Calculated properties

With r²SCAN, we obtain for tetragonal In1 La2 Pd3 Sn4 [P-4m2, no. 115] an imaginary part of the interband dielectric function at 0.5 eV of 53, an imaginary part of the interband dielectric function at 0.75 eV of 24, an imaginary part of the interband dielectric function at 1 eV of 19, an imaginary part of the interband dielectric function at 1.25 eV of 18, an imaginary part of the interband dielectric function at 1.5 eV of 18 and an imaginary part of the interband dielectric function at 2 eV of 21.